Calculated properties

When chalcopyrite-ordered Ga$_2$SbAs (gap: HSE06, wavelength: 589, thickness: 500) is calculated with r2SCAN with independent particles and HSE06's gap, where absorption reaches 1 per μm, the photon energy at which the absorption coefficient reaches 1 μm⁻¹ is 1.27 eV.

We ran DFT-r2SCAN on Ga$_2$SiS (I$\bar{4}$2d) and found that its density ρ is 3.85 g cm⁻³, its energy relative to competing phases is 51 meV/atom and its cohesive energy is 3.66 eV/atom.

When HfSe (P$\bar{6}$m2) is calculated with DFT-r2SCAN, the bulk modulus is 136 GPa.

When C$_2$H$_5$N$_3$S$_2$ (P2$_1$/c) is calculated with r2SCAN+rVV10, the formation energy from the elements is -0.17 eV/atom.

When TiTa$_2$C$_2$ (C2/c) is calculated with DFT-r2SCAN, the cell volume per atom is 12.7 Å^3/atom.

We ran Boltzmann equation in r2SCAN on La$_6$Ge$_3$N$_2$ (I4/mmm) (remark: without scattering by electrons; metallic, and in good metals electrons carry most of the heat; the lattice part leaves out scattering by electrons, so may be too high) and found that its κ$_L$,max/κ$_L$,min (r2SCAN, 300 K) is 1.55, its smallest principal value of the lattice thermal conductivity tensor at room temperature calculated with the r²SCAN functional is 1.16 W/(m K) and its direction-averaged lattice contribution to the thermal conductivity at room temperature from Boltzmann transport theory at the r2SCAN level is 1.59 W/(m K).

When Mg$_2$Cd$_3$TeS$_4$ (Cmc2$_1$) (temperature: 300) is calculated with DFT-r2SCAN, the highest principal lattice thermal conductivity (LTC) at room temperature from an r2SCAN phonon BTE calculation is 4.09 W/(m K), the direction-averaged phonon thermal conductivity of the isotopically pure crystal at room temperature from the Boltzmann transport equation with r2SCAN is 3.26 W/(m K), the four-phonon scattering fraction for heat-carrying modes at room temperature from the Boltzmann transport equation with r2SCAN is 14.7 %, the Λ$_{50}$ at room temperature (phonon BTE, r2SCAN) is 190.6 nm, the κ$_{ph}$,a (300 K, r2SCAN BTE) is 2.53 W/(m K) and the lattice thermal cond. κ$_{latt}$ ∥ b (T = 300 K, r2SCAN, Boltzmann eq.) is 2.99 W/(m K).

When NaGaO$_2$ (Pna2$_1$) is calculated with phonons at Γ and the response to a field (r2SCAN+rVV10), the DC dielectric constant specified in the AMSET settings is 6.1 and the polar phonon effective energy ħω_eff is 66 meV.

We ran DFT-r2SCAN on InAsTe$_3$ (P2$_1$/c) and found that its shear modulus G is 10 GPa and its Young's modulus E is 25 GPa.

When Ca$_3$N (P6$_3$/mcm) is calculated with DFT-PBEsol, the density ρ is 1.96 g cm⁻³, the energy relative to competing phases is 18 meV/atom and the DOS at E$_F$ is 0.53 per eV per atom.

When Y$_5$Se$_7$ (C2/m) is calculated with Meep, on r2SCAN+rVV10, the dense-line contrast of the mask is 96.9 % and the best focus (BF) difference between two pitches on the photomask is 5.9 nm.

When SrSn$_3$Se$_4$ (Pm) is calculated with DFT-r2SCAN, the net spin moment is 0.00 μB/atom.

When Sb$_3$Te$_2$S (P$\bar{3}$m1) is calculated with vdW-DF-cx, the net spin moment is 0.00 μB/atom.

When Hg$_2$BeTe$_3$ (Cmc2$_1$) is calculated with r2SCANh, of the electrons alone, at long wavelengths, the n$_{max}$ − n$_{min}$ is 0.055 and the refractive index is 3.076.

When C15 HfCo2 (Fd-3m) is calculated with DFT-r2SCAN, the net spin moment is 0.68 μB/atom.

When tetragonal CuCr$_2$O$_4$ (I4$_1$/amd) is calculated with Boltzmann equation in the hybrid HSE06 (remark: without scattering by spins), the max/min LTC anisotropy at room temperature (DFT-HSE06 + BTE) is 1.27, the HSE06 Boltzmann-transport lattice thermal conductivity κ$_l$ along the poorest-conducting direction at room temperature is 6.05 W/(m K) and the HSE06 lattice thermal conductivity κ$_{lat}$ at room temperature, averaged over x, y and z is 7.12 W/(m K).

When the Mg$_3$Al$_2$Se$_6$(0001) surface (R$\bar{3}$m) is calculated with r2SCAN+rVV10, the IP is 5.16 eV.

We ran Boltzmann equation in r2SCAN+U on Sr$_6$MnSc(BO$_3$)$_6$ (P$\bar{1}$) and found that its wave-like tunneling fraction of the lattice thermal conductivity at room temperature from the Boltzmann transport equation with r2SCAN+U is 17.45 % and its average frequency-normalised phonon broadening at room temperature from r2SCAN+U Boltzmann transport calculations is 2.33 %.

We ran HSE06 with spin-orbit coupling where it matters, at 300 K on ZnAlON (Pmc2$_1$) and found that its m*$_{DOS}$,h (HSE06) is 1.63 m0.

We ran DFT-r2SCAN on VCoGe (Pnma) and found that its net spin moment is 0.00 μB/atom.

We ran DFT-r2SCAN on Hf$_3$ZrN$_4$ (Pm$\bar{3}$m) and found that its formation energy from the elements is -1.89 eV/atom.

We ran anisotropic Eliashberg theory in r2SCAN on Hf$_4$N$_3$ (I4/mmm) and found that its superconducting transition temperature from anisotropic Eliashberg theory with the r2SCAN functional is 6.2 K.

When Mn$_3$Pd$_5$ (Cmmm) is calculated with DFT-r2SCAN, the net spin moment is 0.53 μB/atom.

When spinel ZnFeCrO$_4$ (Imma) is calculated with r2SCAN+U, the maximum on-site magnetic moment is 4.00 μB, the J$_s$ is 0.32 T and the magnetic energy difference ΔE = E$_{other}$ − E$_{FM}$ (lowest-energy other order) is -39 meV per magnetic atom.

We ran phonons alone in PBEsol, with the spins held in order, at 300 K on TlCr2Te4 (C2/m) and found that its phonon contribution to the electrical resistivity at room temperature is 78.37 μΩ-cm and its electron mean free path due to electron-phonon scattering at room temperature is 9.6 nm.

When Gd2Ti2O7 (Fd-3m) is calculated with DFT-r2SCAN, the cell volume per atom is 12.0 Å^3/atom.

When Ta6MoFe (I4/mmm) is calculated with DFT-r2SCAN, the shear modulus G is 82 GPa and the Young's modulus E is 217 GPa.

When CaCu2Si2 (I4/mmm) is calculated with DFT-PBEsol, the shear modulus G is 59 GPa and the Young's modulus E is 149 GPa.

We ran rev-vdW-DF2 on KCuSe$_2$ (P4/mbm) (no spin) and found that its cell volume per atom is 25.5 Å^3/atom.

We ran DFT-r2SCAN on Nb$_2$Mo$_2$C$_3$ (C2/m) and found that its bandwidth of hyperbolic dispersion is 0.00 eV, its metric chroma (C*) is 4, its lightness index L* is 80, its a* (redness/greenness) is -2, its colour coordinate b* is 4 and its minimum plasma frequency over polarization directions is 3.29 eV.

We ran DFT-r2SCAN on Y3HfN4 (C2/m) and found that its shear modulus G is 146 GPa and its Young's modulus E is 350 GPa.

We ran DFT-HSE06 on OsAsP (P2/m) and found that its calculated E$_g$ is 1.15 eV.